First-principles data

Ru$_2$CoAl$_3$ (space group P4/mmm, #123) | r²SCAN | formation enthalpy: -0.7 eV per atom
Ag3Ni3Al (space group R3m) | GGA-PBEsol | formation enthalpy: 0.0 eV per atom
LaCuTa$_2$O$_7$Cl (space group P4/mmm, #123) | HSE | magnetization M: 0.1 Bohr magnetons per atom
Lu$_2$C (space group R-3m, #166) | vdW-DF-cx+U | volume: 20 Å^3/atom